DFT results

## a C dangling bond (backed by three Si) with N in place of the C near the interface of SiO2 on the polar faces of 4H-SiC, 0.9 Å into the 4H-SiC from interface 2, the C face, (000-1), of 4H-SiC against SiO2
r2SCAN results
remark: one site in one model; not checked against measurements
passivation reaction energy (negative if exothermic) exchanging atoms with N2 molecules and graphite (Fermi level at mid-gap of 4H-SiC): -3.21 eV